First-principles data

With r2SCAN+rVV10 on rev-vdW-DF2 geometries, we obtain for an ordered monolayer of the carboxylic acid C12H22O2 (R-COOH → RCOO* + ½ H2, R = undec-10-enyl) on Rh(111) (clean surface) (remark: this kind of calculation missed its lab check) a packing density with the lowest energy per molecule (out of 4.02, 4.6 and 5.36) of 4.60 molecules/nm². With HSE06 on r2SCAN geometries, we obtain for an O atom (bonded to 4 In; 3.98 Å from the defect) at an O vacancy with one H 3.7 Å away (charge +1; as H on metal; the missing O was bonded to 3 In and 2 Zn; the metals nearest to the vacant site are Zn at 2.2 Å, In at 2.2 Å, In at 2.3 Å, In at 2.5 Å and Zn at 2.5 Å) in amorphous In-Ga-Zn oxide (In:Ga:Zn = 2:1:3) (remark: such values missed their lab check; a learned potential made the glass) a quadrupole coupling C_Q of ¹⁷O of -2.36 MHz. Calculations on the oxygen vacancy near the interface between HfO$_{2}$ and In-terminated InP(001) (0.3 Å into the amorphous HfO2 from interface 1, the upper cation-terminated (001) face of InP against HfO2, at a site bonded to 1 Hf + 2 In) with HSE06 (remark: one site in one model; this method missed its lab check) yield an isotropic In-115 hyperfine coupling of the atom with the most spin (charge state +1) of 3143.2 MHz. Calculations on a pair made of a Mg dopant on a Si site and H at an interstitial site in beta-silicon nitride (in its lowest form at each charge) with HSE06 (remark: the supercell may bias an open shell's anisotropy; not checked against measurements) yield a change in formation energy at a hydrostatic volume change of -1.5% (charge 0) of 259 meV, a change in formation energy at a hydrostatic volume change of +1.5% (charge 0) of -261 meV, a change in formation energy at -2% biaxial strain in the (001) plane (charge 0) of 562 meV, a change in formation energy at +2% biaxial strain in the (001) plane (charge 0) of -636 meV, a change in formation energy at -1% strain under uniaxial stress along [100] in the most favourable orientation (charge 0) of 34 meV and a change in formation energy at +1% strain under uniaxial stress along [100] in the most favourable orientation (charge 0) of -162 meV. Calculations on the product complex of the gas-phase reaction HfCp2Cl2 + Si(OSiH3)3 → HfCp2Cl + SiCl(OSiH3)3 (doublet; second reactant: a molecular model of an E′ centre, which is a threefold Si with an unpaired electron; surface modeled: silica) with ωB97X-D3(BJ) yield an entropy at 298 K and 1 bar relative to the separated reactants of -226.3 J/(mol K), a total Hirshfeld charge on the first reactant's atoms of -0.04 e and a net spin population on the first reactant's atoms of 0.98. Calculations on a pair made of a C dopant on a Si site and a Si vacancy defect in quartz (silicon dioxide) [P3$_{2}$21] (charge -3, spin 1/2, about C1 symmetry, nucleus: C with 3 O at 1.20 to 1.35 Å, part of the defect, 8.78 Å from the atom with the most spin) with HSE06 (remark: HSE06, which gave the structure, may spread the hole too far) yield a principal ¹³C hyperfine value (smallest in size) of -0.04 MHz, a principal ¹³C hyperfine value (middle in size) of -0.09 MHz, a principal ¹³C hyperfine value (largest in size) of 0.13 MHz and a core-polarization part of the isotropic ¹³C hyperfine coupling of 0.00 MHz. Calculations on gaseous SiF3(NiPr2) (name: (diisopropylamino)trifluorosilane) with binary-encounter-Bethe (BEB) theory on Hartree-Fock orbitals with an ωB97M-V threshold (remark: this method missed its lab check) yield a peak total electron-impact ionization cross section of 21.4 Å². With r2SCAN ΔSCF on r2SCAN+rVV10 geometries, we obtain for an N atom (in C3H10AlN2O; bonded to H, N and Al; accepting an H bond from N) of the adsorbed product of the step N-AlMe(OiPr)* + N2H4 → N-Al(OiPr)(NHNH2)* + CH4 (earlier: AlMe2(OiPr) monomer binds at N-H and loses Me as CH4) on AlN(10-10), with one NH2 on each top Al and one H on each top N (coverage 1.08 per nm²) (remark: not checked against measurements; the product may have lower forms) a core-level N 1s binding-energy shift (relative to N bonded to 2 H and N in gaseous N2H4) of -3.20 eV, an initial-state part of the N 1s shift (relative to N bonded to 2 H and N in gaseous N2H4) of -0.98 eV and a final-state (screening) part of the N 1s shift (relative to N bonded to 2 H and N in gaseous N2H4) of -2.22 eV. Calculations on the aqueous cleavage of the Ge-Ge bond of Ge(GeH3)3-GeH3 (a cluster model of germanium) by NH2O⁻ (3 further explicit waters, etchant at 1 mol/L, direct path with no adduct) with LC-ωPBE-D3(BJ)/SMD//B3LYP-D4 (remark: this method missed its lab check; no saddle was found, so a constrained structure stands in for it) yield a Gibbs energy of the first transition state relative to the separated reactants (Ge-O forms and Ge-Ge breaks, 25 °C) of 111.3 kJ/mol. With HSE06, we obtain for a Ga atom (bonded to 4 N at 1.90 to 1.98 Å; 1.9 Å from the defect's centre; 1.6 Å into the GaN from the interface at the N face (000-1) of GaN) at an N dangling bond (backed by three Ga) (charge -1; 0.9 Å into the GaN from the interface at the N face (000-1) of GaN) in a stack of HfO2 on GaN(0001) (remark: one small model of the interface) an intrinsic-atomic-orbital (IAO) charge of Ga (ground state) of 0.77 e. With r2SCAN+rVV10, we obtain for B3-type AlN with cation-site occupancies of 8.33% Ca and 8.33% Sn (stress-free, one quasi-random Al40Ca4Sn4N48 cell) an effective coordination number of Al of 4.0, a mean bond length of Al of 1.901 Å, an effective coordination number of Sn of 4.0, a mean bond length of Sn of 2.055 Å, an effective coordination number of Ca of 4.0 and a mean bond length of Ca of 2.244 Å. With r2SCAN, we obtain for bcc W Σ5 (310)[001] symmetrical tilt grain boundary with Ta impurity (most stable site, one solute atom per 0.79 nm²) a shortest Ta-W distance from the solute of 2.71 Å, a Bader charge of the Ta solute of 0.82 e and a Voronoi volume of the Ta solute of 18.4 Å³. Calculations on He at a vacancy trap on the Nb sublattice of niobium trialuminide (NbAl$_{3}$) [I4/mmm] (He next to 12 Al) with r2SCAN yield a Bader charge of He of -0.11 e and a Bader volume of He of 6.2 Å³. With r2SCAN, we obtain for an O atom (bonded to 1 In and 2 Ga; 2.88 Å from the defect) at interstitial H (charge -1; as H on metal; nearest metals Ga at 1.8 Å, In at 2.1 Å, In at 2.4 Å, In at 3.3 Å and Ga at 3.5 Å) in In-Ga-O in the amorphous phase (In:Ga at. ratio 1:2) (remark: not checked against measurements; a learned potential made the glass; usually not the lowest form at this charge; includes a lasting rearrangement of the glass; without the cell's charged background, about 0.2 eV higher per unit of positive charge; with the core hole its sign may differ) an initial-state O 1s binding-energy shift (relative to its element's mean in the defect-free film) of -0.39 eV and an initial-state O 1s binding-energy shift (relative to the same atom without the defect) of -0.16 eV. Calculations on K_i close to the Si(001)–Si$_{4}$O$_{5}$N$_{2}$ boundary (0.3 Å into the Si from interface 2, bonded to 1 H + 2 N + 6 O at charge +1, bonded to 1 H + 2 N + 2 O + 2 Si at charge -1) with HSE06 (remark: one site in one model; one charge is only metastable; includes a wider rearrangement of the stack; its depth differs with its charge; this method missed its lab check; includes rebonding) yield a mass-weighted displacement ΔQ between the charge states (+1/-1) of 23.1 amu^½ Å. With rev-vdW-DF2, we obtain for the reaction Mo(CH2CHCH2)Cp(CO)2* → Mo(CH2CCH2)Cp(CO)2* + H* on Mo(321) precovered with 1.8 CH2CHCH2 per nm² (1.67 nm² cell) (remark: this method missed its lab check on clean surfaces' barriers; the layer rearranges into a higher form than its reference, and a lower one may exist; the search may have missed a lower arrangement of the layer; the clean surface was searched harder than the layer; it binds differently on the clean surface) an energy of the transition state less that on the clean surface, both relative to the gas of 0.70 eV. With PBEsol at r2SCAN's lattice, we obtain for Be at an interstitial site in gallium(III) nitride (GaN) (charge +2, C3v symmetry, local vibrational mode: the highest of 3, 2-fold degenerate) a harmonic wavenumber of 812 cm-1. With HSE06 ΔSCF on r2SCAN+rVV10 geometries, we obtain for an O atom (in HO2; bonded to O, and to Zn of the surface; accepting an H bond from O) of reacted H2O2 (split into HO2 (on Zn) and H (on O)) on hydroxyl-terminated wurtzite ZnO(0001) with bridging OH at a surface density of 5.6 nm⁻² (coverage 0.92 per nm²) (remark: the slab has an unscreened polarization field; the slab's own field lowers the top's lines by roughly 0.2 eV against the substrate's; other products may be lower; less sure, as electrons probably drifted into a level that the hole pulls down) a core-level O 1s binding energy (from the vacuum level of the adsorbate-free surface, calibrated to one measured line) of 534.71 eV and a core-level O 1s binding-energy shift (relative to the substrate's own line) of 1.60 eV. Calculations on the formation of cyclo[C(CH$_{3}$)(SiI)CHCHCHCH]* and I* from cyclo[C(CH$_{3}$)(SiI$_{2}$)CHCHCHCH]* on the Sc/Si-terminated ScSi(010) slab (bulk axes c < a < b) with harmonic transition-state theory on RPBE//rev-vdW-DF2 (remark: a pose with a barely broken bond is lower; further bonds break past the saddle) yield a log10 of the forward rate constant in s⁻¹ (200 °C) of 9.9, a log10 of the forward rate constant in s⁻¹ (300 °C) of 10.3 and a log10 of the forward rate constant in s⁻¹ (400 °C) of 10.6. Calculations on the reaction Ir(CH2CHCHCH2)(Cp)* → Ir(CH2CHCCH2)(Cp)* + H* on Ir(211) precovered with 7.7 NH per nm² (1.82 nm² cell) with rev-vdW-DF2 (remark: this method missed its lab check on clean surfaces' barriers; the barrier may be too high, as the path starts above the reactants' lowest state; the clean surface was searched harder than the layer; it binds differently on the clean surface) yield an energy of the transition state less that on the clean surface, both relative to the gas of 3.26 eV. With HSE06 ΔSCF on r2SCAN+rVV10 geometries, we obtain for an O atom (in C4H13HfN2O; bonded to H and Hf; accepting an H bond from O) of the adsorbed product of the step O-Hf(NMe2)3* + H2O → O-Hf(NMe2)2(OH)* + HNMe2 (earlier: Hf(NMe2)4 binds at O-H and loses NMe2 as HNMe2) on (0001)-oriented hexagonal La$_{2}$O$_{3}$ with a hydroxylated surface carrying 10.0 OH sites per nm² (coverage 0.83 per nm²) (remark: its lab check passed, but had no case like this; one of several forms of this termination; the surface is metastable, as it has a lower form; the substrate's O line converged slowly; the product may have lower forms; a little less sure, as it converged slowly) a core-level O 1s binding-energy shift (relative to the substrate's own line) of 2.31 eV. Calculations on an O atom (bonded to 1 In, 1 Ga and 1 Zn; 2.92 Å from the defect) at an O vacancy holding two H (charge +2; as one H on metal and a hydroxyl; the missing O was bonded to 2 Ga and 1 Zn; nearest metals Ga at 1.7 Å, Zn at 2.1 Å, Ga at 2.9 Å, Ga at 3.1 Å and Zn at 3.3 Å) in amorphous indium gallium zinc oxide with an atomic ratio of In:Ga:Zn = 1:2:1 with LAK on r2SCAN geometries (remark: such values missed their lab check; a learned potential made the glass; includes a lasting rearrangement of the glass) yield a quadrupole coupling C_Q of ¹⁷O of 4.90 MHz. With harmonic transition-state theory on rev-vdW-DF2, we obtain for bond scission in adsorbed SiCl$_{2}$N(CH$_{3}$)$_{2}$ yielding SiClN(CH$_{3}$)$_{2}$* + Cl* on the Ni/Si termination of NiSi(010) (Miller indices for b < a < c) (remark: this method missed its lab check on barriers; the barrier may be too low, as DFT didn't follow the whole path) a log10 of the forward rate constant in s⁻¹ (200 °C) of 10.2, a log10 of the forward rate constant in s⁻¹ (300 °C) of 10.6, a log10 of the forward rate constant in s⁻¹ (400 °C) of 10.9 and a log10 of the backward rate constant in s⁻¹ (300 °C, per site at unit coverages) of 3.2. Calculations on Y/Ta co-substituted Pca2₁ Hf$_{0.5}$Zr$_{0.5}$O$_{2}$ (Y on 6.25% of cation sites, Ta on 6.25% of cation sites) (clamped to the polar phase's (001) plane at -2% biaxial strain, in its own lowest orientation, one quasi-random Hf14Zr14Y2Ta2O64 cell) with r2SCAN+rVV10 yield a mean Bader charge of Y of 2.25 e, a mean Bader charge of Hf of 2.73 e, a mean Bader charge of Zr of 2.69 e, a mean Bader charge of Ta of 3.04 e and a mean Bader charge of O of -1.35 e. With r2SCAN-D4//ωB97X-D3(BJ), we obtain for the bimolecular gas-phase exchange Si(CH$_{3}$)$_{4}$ + GeH$_{4}$ → SiH(CH$_{3}$)$_{3}$ + GeH$_{3}$CH$_{3}$ (remark: not checked against measurements) an activation enthalpy at 298 K (from separated reactants, singlet path) of 328.5 kJ/mol. With PBEsol ΔSCF on r2SCAN+rVV10 geometries, we obtain for an O atom (bonded to H and C, and to Hf of the surface; donating an H bond to O) of intact adsorbed CF3COOH on HfO$_{2}$($\bar{1}$11) (monoclinic, clean surface) (coverage 0.76 per nm²) (remark: not checked against measurements; at best metastable, as a reacted form is lower; a bond of the surface opens) a core-level O 1s binding-energy shift (relative to O bonded to H and C in gaseous CF3COOH) of -3.23 eV. With ωB97M-V/SMD//B3LYP-D4, we obtain for the aqueous cleavage of the Si-Ge bond of Si(GeH3)(OH)2-GeH3 (a cluster model of SiGe) by HF2⁻ (2 further explicit waters, etchant at 1 mol/L, associative path) (remark: this method missed its lab check; ωB97M-V's barriers for Ge and SiGe are far above those from measured etch rates) a Gibbs energy barrier at 25 °C (largest rise from the reactants or any minimum reached first) of 46.6 kJ/mol, a log10 of the Eyring rate per bond in s⁻¹ (25 °C, 1 mol/L of etchant) of 4.6 and a log10 of the second-order Eyring rate constant per bond in L mol⁻¹ s⁻¹ (25 °C, dilute limit) of 4.6. With PBEsol, we obtain for a perfect crystal of CsCl-type RuAl (pulled normal to (111) at 0 K with the lateral lattice held and no shear, in its smallest cell, which allows no slip, tension positive) a normal stress (at 33.75% strain) of 32.9 GPa, a normal stress (at 34.5% strain) of 32.9 GPa, a normal stress (at 36% strain) of 32.8 GPa, a normal stress (at 39% strain) of 32.7 GPa and a normal stress (at 42% strain) of 32.4 GPa. With HSE06, we obtain for the cross-layer V_S–Se_S complex in freestanding single-layer 2H-WS$_{2}$ (remark: such sites, shapes and spins missed their lab check) a net spin moment (charge 0) of 0.0 μB, a distance from the Se atom to its nearest neighbour, W (charge 0) of 2.50 Å, a Bader charge of the Se atom (charge 0) of -0.52 e, a net spin moment (charge -1) of 1 μB, a distance from the Se atom to its nearest neighbour, W (charge -1) of 2.50 Å and a Bader charge of the Se atom (charge -1) of -0.58 e. With RPBE//rev-vdW-DF2, we obtain for the reaction HCHO* → CH2* + O* on Ru(0001) precovered with 1.3 dmpd per nm² (1.59 nm² cell, dmpd: 2,4-dimethylpentadienyl) (remark: the clean surface's cell may differ in width) an energy of the transition state less that on the clean surface, both relative to the gas of 0.21 eV. Calculations on CHCHCHCHCCHCH adsorbed on Al/Cu-terminated η2-CuAl(001) (axes b < c < a) with rev-vdW-DF2 yield a shortest bond from adsorbate C to surface Al of 2.01 Å, a shortest bond from adsorbate C to surface Cu of 2.23 Å and a longest C-C bond length within the adsorbate of 1.50 Å. Calculations on the reaction O2* → 2 O* on Si-terminated ZrSi2(021) (axes c < a < b) with rev-vdW-DF2 (remark: this method missed its lab check; it probably has a faster way to split; the saddle is mainly another motion than the bond's breaking) yield an activation barrier from the adsorbed reactant of 0.08 eV and an energy of the transition state relative to the gas-phase reactant of -2.83 eV.